Computed values

LaAu7Ga5 in Imm2 was studied in DFT (r2SCAN), where its mean Bader charge (La) equals 1.67 e, its mean Bader charge (Au) equals -0.59 e and its mean Bader charge (Ga) equals 0.50 e.
Tl₅YCl₈ in No. 5 was studied in r2SCAN+rVV10, where its mean Bader charge (Tl) equals 0.74 e, its mean Bader charge (Y) equals 2.18 e and its mean Bader charge (Cl) equals -0.74 e.
La₃Cu₂In₃ in No. 12 was studied in DFT (r2SCAN), where its mean Bader charge (La) equals 1.27 e, its mean Bader charge (Cu) equals -0.72 e and its mean Bader charge (In) equals -0.79 e.
Within r2SCAN+rVV10, FrLiI₂ in No. 129 is found to have a mean Bader charge (Fr) of 0.83 e, a mean Bader charge (Li) of 0.90 e and a mean Bader charge (I) of -0.86 e.